* breaking of the Si–O bond by aqueous H₃PO₄ in a Si(OSiH₃)₂(NH₂)-OSiH₃ cluster representing silicon oxynitride, 3 added explicit waters, c(etchant) = 1 mol/L, along the associative path: ωB97M-V/C-PCM//B3LYP-D4 (remark: this method missed its lab check) Gibbs free energy change for forming the third intermediate (adduct) from the isolated reactants at 25 °C 15.7 kJ/mol, ΔG for forming the fourth intermediate, an adduct, from the isolated reactants at 25 °C 17.3 kJ/mol, free energy of the Si–O bond-breaking transition state TS4 relative to the isolated reactants at 25 °C 28.2 kJ/mol, relative free energy of the product complex (PC) at 25 °C, with the sum of the isolated reactants set to zero -0.4 kJ/mol
* thermal ALD of Ru on Ru(0001) from Ru(dmbd)(CO)3, then O2, then NH3, doses: 10 Pa for 2 s then 100 Pa for 10 s then 100 Pa for 10 s, with 5 s purges, dmbd: 2,3-dimethylbutadiene: a mean-field microkinetic model on r2SCAN+rVV10//rev-vdW-DF2 (worse than guessing on published processes) (remark: this model missed its lab check; the model has no sink for the precursor's carbon, so any that stays limits growth; self-limited growth) net number of Ru atoms deposited per unit area per cycle at 400 °C 3.5 atoms/nm²
* amorphous SiO₂ surface with an OH density of 4.1 nm⁻², etch step (*O)SiF3 + HF(g) + H2O(g) → *OH + H2O(g) + SiF4(g) (HF breaking the last Si-O back bond, with H2O as the proton's relay; once the site has reacted with 2 HF), Si site with initial d(Si–F) = 1.57, 1.57, 1.57 Å and d(Si–O) = 1.59 Å, 1.45 nm² supercell: RPBE//r2SCAN+rVV10 (remark: not checked against measurements; one patch of a glass that a learned potential made; one site of one small amorphous model; the surface is metastable, as it has a lower form) coadsorption energy of the two molecules before reaction (negative = bound) -0.87 eV, reaction energy from the separated reactants to the separated products -0.37 eV, lowest reaction energy found among the sites, separated reactants to separated products -0.26 eV, reaction energy to the adsorbed products, referenced to the separated reactants, excluding desorption -0.54 eV, energy change on desorption of both gaseous products 0.17 eV
* reaction Rh(C2H4)(acac)* → Rh(acac)* + C2H4* on Rh(111), acac: acetylacetonate: harmonic transition-state theory on optB88-vdW//rev-vdW-DF2 (remark: the same calculation in rev-vdW-DF2 missed its lab check on barriers; the saddle has no imaginary mode on a rigid slab) log10 of the forward rate constant in s⁻¹ at 200 °C 10.9, log10 of the forward rate constant in s⁻¹ at 300 °C 11.4, log10 of the forward rate constant in s⁻¹ at 400 °C 11.7, log₁₀(k_−1/s⁻¹), reverse step, per site with θ = 1 for each reacting adsorbate, T = 300 °C 11.7
* gas-phase bond fission of Ru(O)H₂ yielding RuH₂ + O: ωB97M-V//ωB97X-D3(BJ) (remark: not checked against measurements) bond dissociation energy at 0 K 4.83 eV
* amorphous HfO₂ surface with an OH density of 6.7 nm⁻², reaction O-H* + Hf(NMe2)4 → O-Hf(NMe2)3* + HNMe2 (Hf(NMe2)4 = tetrakis(dimethylamido)hafnium) at a full inhibitor layer of 2,2,6,6-tetramethyl-3,5-heptanedione (enol) (bound by Hthd + OH* → C11H19O2* + H2O; 1.7 per nm²), 1.19 nm² periodic slab model: ωB97M-V//r2SCAN+rVV10 (remark: not checked against measurements; a surface atom is drawn up, over an unknown barrier; one patch of a glass that a learned potential made) reaction energy to the adsorbed products, relative to the separated reactants 0.12 eV, reaction energy from the separated reactants to the separated products 0.14 eV
* vitreous InGaZnO₄, reaction Zn-O + HF → Zn-F + H-O of one molecule with one Zn-O bond, at one 1.99 Å bond picked for a low product, with the attacked Zn bonded to 4 O, and the leaving O to 1 Ga, 1 Zn and 1 In at angles of 100° and 116° to the bond, before the molecule comes: r2SCAN+rVV10 (remark: a learned potential made the glass) Bader effective charge of the Zn being attacked 1.28 e, Bader charge of the leaving oxygen -1.27 e
* Ga-O scission intermediate (Ga₂O₃ model cluster: GaF₂(H₂O)-OGa(OH)₂(H₂O), etchant: HCl, solvent: water), 3 further explicit waters, etchant at 1 mol/L, its parts already together, a path on which the metal first binds the new group; at this point: with the bond whole and a new group other than water on the metal: B3LYP-D4/C-PCM distance between the central Ga and the leaving O 1.867 Å, new Ga–Cl bond length 2.180 Å, entering group–reaction centre–leaving group bond angle 113 degrees
* the transition state of the gas-phase reaction HfI4 + cyclo[OSiH2OSiH2OSiH2] → Hf(OSiH2OSiH2OSiH2I)I3, singlet path; second reactant: a molecular model of a siloxane ring of three Si; surface modeled: silica: ωB97X-D3(BJ) length of the forming Si–I bond 2.67 Å, forming-bond Si-I Mayer BO 0.69
* gas-phase ion-pair formation e⁻ + dmp → (CH3)2NCH2CH2⁺ (rearranged) + CH2⁻ + e⁻, parent molecule: 3-dimethylaminopropyl radical: CCSD(T)//ωB97X-D3(BJ) (remark: not checked against measurements) thermodynamic threshold energy at 0 K 8.22 eV
* fcc Ni, substitutional Co atom: DFT (PBEsol) (remark: the same calculation in RPBE missed its lab check) relaxation volume 0.0 Å³, dE_f/dε for biaxial strain in the (111) plane, tension positive -1 meV/%, ∂E_form/∂ε for [100] uniaxial loading with free lateral relaxation, tensile strain positive 0 meV/%
* bare Pnma-NiSi(010) (shortest cell edge along b), surface Si atom (bonded to 4 Ni and Si, and to Cl and W of the adsorbate; 0.2 Å above the adsorbate-free surface's top heavy atom) beside intact adsorbed WOCl4, surface coverage 0.89 nm⁻²: r2SCAN ΔSCF on r2SCAN+rVV10 geometries (remark: its lab check passed, but had no case like this; the thin slab distorts; the surface is metastable, as it has a lower form; at best metastable, as a reacted form is lower) BE(Si 2p3/2) relative to the Fermi edge with single-line experimental calibration 99.73 eV, silicon 2p3/2 core-electron binding energy shift (ΔCEBE) from the same level in the substrate 0.16 eV, Si 2p3/2 CLS in the initial-state approximation, relative to the substrate peak 0.16 eV, core-hole screening contribution to the Si 2p3/2 BE shift relative to the substrate signal 0.00 eV